{"formula": "BiFeO3", "sg": "#148", "case": "Zn at the Bi position, 1/8 substitution", "xc": "GGA-PBEsol", "computed ε(lowest unoccupied) − ε(highest occupied) [eV]": 0.000}
{"formula": "HfTe5", "sg": "#63", "case": "Na at the Hf position, 1/6 substitution", "xc": "DFT-LDA", "computed ε(lowest unoccupied) − ε(highest occupied) [eV]": 0.000}
{"formula": "In3Al3NP5", "sg": "#156", "case": "Si at the Al position (site 1 of 3), 1/9 substitution", "xc": "r2SCAN meta-GGA", "computed ε(lowest unoccupied) − ε(highest occupied) [eV]": 0.000}
{"formula": "In3Ga2AlN6", "sg": "P2", "case": "C substituting for N (next to 2 Ga and 2 In), 1 in 12", "xc": "M06-2X", "computed ε(lowest unoccupied) − ε(highest occupied) [eV]": 0.000}
{"formula": "Sb4S3SeTe2", "sg": "Cm", "case": "Sn substituting for Sb (next to 6 Te), 1 in 12", "xc": "rVV10", "computed ε(lowest unoccupied) − ε(highest occupied) [eV]": 0.000}
{"formula": "MoNi3", "sg": "#223", "case": "neutral Mo-on-Ni antisite defect, 32-site supercell", "xc": "rev-vdW-DF2", "computed ε(lowest unoccupied) − ε(highest occupied) [eV]": 0.000}
{"formula": "Bi2OSF2", "sg": "#26", "case": "Sn at the Bi position (7-fold site), 1/8 substitution", "xc": "RS-DDH", "computed ε(lowest unoccupied) − ε(highest occupied) [eV]": 1.557, "total magnetization of the cell [Bohr magnetons]": 1, "largest local magnetic moment (spin contribution) [Bohr magnetons]": 0.383}
{"formula": "Ba2Y2Ge2O", "sg": "#139", "xc": "r2SCAN meta-GGA", "computed ε(lowest unoccupied) − ε(highest occupied) [eV]": 0.000}
{"formula": "In2GaN3", "sg": "#115", "xc": "rev-vdW-DF2", "computed ε(lowest unoccupied) − ε(highest occupied) [eV]": 0.000}
{"formula": "HgS", "sg": "#136", "case": "neutral S-on-Hg antisite defect, 32-site supercell", "xc": "GGA-PBEsol", "computed ε(lowest unoccupied) − ε(highest occupied) [eV]": 0.000}
{"formula": "TaAs2", "sg": "#12", "case": "Al at the As position (8-fold site), 1/32 substitution", "xc": "HSE06 hybrid DFT", "computed ε(lowest unoccupied) − ε(highest occupied) [eV]": 0.000}
{"formula": "Ti2PtNiGe2", "sg": "Pm", "case": "neutral Ge vacancy (site 4 of 8), 48-atom cell", "xc": "HSE06 hybrid DFT", "computed ε(lowest unoccupied) − ε(highest occupied) [eV]": 0.161}